Computed values

Within transition-state theory on ωB97M-V//r2SCAN+rVV10, SiCl4 adsorbed on a-Si$_3$N$_4$ slab terminated by NH$_2$ (4.3 nm⁻²) and NH (4.3 nm⁻²) (10 Pa gas pressure, 1.16 nm² cell) (remark: not checked against measurements; includes a surface proton's move; one patch of a glass that a learned potential made; the slab has a lower form) is found to have a log10 of the fractional coverage of physisorbed or chemisorbed intact molecules in equilibrium with the gas at 250 °C, not counting reactions of -3.1.